First-principles data

According to r²SCAN+rVV10, LiTl2CuS2 (Ibam) has an electric field gradient Vzz at Li of 0.019 ×10²¹ V/m², an asymmetry parameter of the electric field gradient at Li of 0.94, an absolute value of the nuclear quadrupole coupling constant of lithium of 0.018 MHz, a maximum lithium nuclear quadrupole resonance (NQR) frequency of 0.010 MHz, an electric field gradient Vzz at Tl of -1.69 ×10²¹ V/m² and an asymmetry parameter of the electric field gradient at Tl of 0.13.